{"compound": "O/Mo(110) (30 L O2 at 450 K)", "method": "r2SCAN (VASP)", "chemisorption energy of the last oxygen atoms added [eV]": -4.14, "E_ads,avg(O) [eV]": -4.30}